Compound, Method, Remark, ΦBn [eV], ΦBp [eV]
film of Fm-3m PaAs (100) on I4/mmm BaO2 (001), r2SCAN+rVV10 with HSE06 band edges, this method failed a lab check: a barrier's change between two metals on one substrate, 2.66, 1.19